First-principles data

When Ag2In2STe3 in C2 is calculated with DFT-LDA (remark: doubtful: it includes the strain energy of another functional's geometry), the formation energy per atom is -0.24 eV/atom.

We ran r²SCAN on neutral Sn on the Pb site in PbRb4SnZn2 in Amm2 (32-atom cell, from the pure elements) and found that its E_form is -0.12 eV.

We ran GGA-PBEsol on Ca-site Sc in Ba2CaSr in F-43m (1 in 8) and found that its average DOS within approximately ±0.4 eV of the Fermi level is 1.457 states/eV per atom.

When In-site Ti (4-fold site) in In7Pt3 in Im-3m (1 in 28) is calculated with GGA-PBEsol, the average DOS within approximately ±0.4 eV of the Fermi level is 0.349 states/eV per atom.

We ran r²SCAN on the IrScY (010) surface in Pnma (12.7 Å film) and found that its avg. NN distance r_NN is 2.665 angstrom, its film thickness (nucleus to nucleus) is 10.74 angstrom and its shortest interatomic distance d_min is 2.546 angstrom.

When Ta-site Sb (12-fold site) in B2Ta3 in P4/mbm (1 in 18) is calculated with GGA-PBEsol, the average DOS within approximately ±0.4 eV of the Fermi level is 0.294 states/eV per atom.

When the VW (100) surface in Cmmm (13.8 Å film) is calculated with GGA-PBEsol, the E_surf is 3.79 J m⁻².

When Br substituting for O (site 3 of 4) in Be2La2O5 in C2/c (1 in 20) is calculated with EV93, the total magnetic moment per cell is 0.999 μB and the largest single-site spin moment (m_max) is 0.255 μB.